Bi<sub>6</sub>Te<sub>7</sub>S (space group Cm) / r2SCAN+D3(BJ) / volume: 33.6 Å3/atom
Ba2Au4GaGe3 (space group P-4m2), neutral H interstitial, 30-atom cell / rev-vdW-DF2 (remark: doubtful: the average over energy may be far from the value at the Fermi level itself, and can even change the other way) / mean density of states in a window of roughly ±0.4 eV centred on E<sub>F</sub>: 0.438 states/eV per atom